At the OFR2 level, tetragonal Ni3Fe [No. 139] (remark: doubtful: it includes the strain energy of another functional's geometry) shows a formation energy from the elements of -0.07 eV/atom.
At the r²SCAN level, trigonal Mo3TaN4 [No. 164] shows a DOS within ~0.2 eV of EF of 0.347 states/eV per atom.
According to PET-OMat-S (machine-learned potential), ScRhNiZn [F-43m] has a polycrystalline shear modulus in the Voigt-Reuss-Hill approximation of 49.49 GPa, an aggregate Young's modulus Y (VRH) of 132.5 GPa, an elastic constant C11 of 173.6 GPa, an elastic constant C12 of 118.7 GPa, an elastic constant C44 of 73.44 GPa and a ν (Hill average) of 0.339.
At the HSE06 level, cubic ZrCa6Se8 [No. 225] shows a computed Eg^dir of 2.568 eV.
At the HISS level, cubic FeCrV2 [No. 225] (remark: without LO-TO splitting) shows an ω_max(Γ) of 343 1/cm.
According to SevenNet-0 (machine-learned potential), tetragonal Mo2TiSb [No. 131] has a bulk modulus B0 of 205 GPa.
At the r²SCAN level, trigonal SnGe5 [No. 156] (at 4.5 GPa) shows a unit-cell parameter a of 4.039 Å, a length of lattice vector c of 9.924 Å, a crystallographic density Dx of 5.708 g/cm³, an average nearest-neighbor distance of 2.438 Å, a shortest center-to-vertex distance in the Sn coordination polyhedron of 2.530 Å and a longest Sn bond length in the first coordination shell of 2.594 Å.
At the HSE06 level, tetragonal TiSiO4 [No. 88] shows a computed Eg^dir of 4.300 eV.
According to PBEsol, Rb2Ra2S2O [Cm] has a formation energy from the elements of -1.57 eV/atom.
At the PBEsol level, tetragonal ZnBa2 [No. 139] shows a phonon-induced electrical resistivity parallel to the basal plane at 300 K of 39.52 μΩ-cm, a phonon resistivity ρph parallel to c at T = 300 K of 66.59 μΩ-cm, a λe-ph of 0.566 and an average distance an electron travels between collisions at 300 K of 3.981 nm.
At the HSE06 level, monoclinic Sr5Te3SSe [No. 8] shows a computed Eg^dir of 2.938 eV.
According to r²SCAN, rhombohedral BiSr2SbO6 [No. 148] has an electron effective mass m* of 0.47 m_0.